the bond-breaking step that turns adsorbed SiCl₂CH₃ into adsorbed SiClCH₃ plus chlorine adatom on Ni/Si-terminated NiSi(111) was studied in rev-vdW-DF2 (remark: not checked against measurements), where its ΔE of reaction with adsorbates at infinite separation equals -0.52 eV.
Within r2SCAN+rVV10//rev-vdW-DF2, the elementary step HCOOH* → CHOH* + O* on F-covered Mo(110) with 7.1 preadsorbed F atoms per nm² (supercell area of 1.12 nm²) (remark: not checked against measurements; the layer rearranges into a higher form than its reference, and a lower one may exist) is found to have a ΔE of reaction with adsorbates at infinite separation of -0.76 eV.
the reaction Rh(hfac)* → Rh(CF3C(O)CC(CF3)O)* + H* on Rh(211) (hfac: hexafluoroacetylacetonate) was studied in optB88-vdW//rev-vdW-DF2 (remark: this method puts whole depositions too far uphill), where its ΔE of reaction with adsorbates at infinite separation equals 0.10 eV.
Within rev-vdW-DF2, MoOI(ads) → MoO(ads) + I(ads) on tetragonal MoSi₂(110) (Mo/Si termination) (remark: this method puts whole depositions too far uphill) is found to have a ΔE of reaction with adsorbates at infinite separation of 1.16 eV.